| compound | case | functional | result |
|---|---|---|---|
| product complex (PC) for Co(CH₂CHCH₂)(CO)₃ + HI → CoI(CO)₃ + CH₃CHCH₂ (protolysis, gas phase) | singlet state | ωB97X-D3(BJ) | H–C distance (bond formed in the reaction) 1.10 Å; Mayer bond order of the H–C bond formed in the reaction 0.96 |
| reactant complex of the gas-phase protolysis Rh(CH2CHCH2)3 + CH3C(O)OH → Rh(CH2CHCH2)2(CH3C(O)O) + CH3CHCH2 | singlet state | ωB97X-D3(BJ) | H–C distance (bond formed in the reaction) 2.42 Å; Mayer bond order of the H–C bond formed in the reaction 0.03 |
| AlH(CH₃)₂ + CH₃CH₂OH → AlH(CH₃CH₂O)(CH₃) + CH₄ protolysis transition state in the gas phase | S = 0 pathway | ωB97X-D3(BJ) | length of the developing hydrogen–carbon bond 1.48 Å; forming-bond H-C Mayer BO 0.39 |
| reactant complex of the gas-phase protolysis Pt(CH3)2(cod) + CH3CH(CH3)OH → Pt(CH3CH(CH3)O)(CH3)(cod) + CH4 | singlet; cod: 1,5-cyclooctadiene | ωB97X-D3(BJ) | H–C distance (bond formed in the reaction) 2.77 Å; Mayer bond order of the H–C bond formed in the reaction 0.00 |